First-principles data

ZnIn3AsTe4 [P1] by r2SCAN+rVV10 → volume 32.2 Å³ per atom
GaTaF6 [Fm-3m], free holes by HSE06 + SOC → Seebeck coefficient at 600 K (doping 1e+18 per cm³) 719 μV/K, Seebeck coefficient at 600 K (doping 1e+19 per cm³) 521 μV/K, Seebeck coefficient at 600 K (doping 1e+20 per cm³) 324 μV/K, Seebeck coefficient at 600 K (doping 1e+21 per cm³) 140 μV/K